Within hybrid DFT (HSE06), a B-on-N antisite defect (B$_\text{N}$) in c-boron nitride (charge +1, spin 1/2, about Cs symmetry, nucleus: B with 3 N at 1.52 to 1.54 Å and 1 B at 1.73 Å, 1.73 Å from the atom with the most spin) (remark: the ground state is unsure) is found to have an e²qQ/h for ¹¹B of 0.87 MHz, a η of 0.38, a site spin magnetisation (Voronoi-cell integration) of 0.224 electrons, an integrated s spin density inside the atomic PAW sphere of 0.018 electrons and a p-projected spin magnetization within the atom's PAW sphere of 0.157 electrons.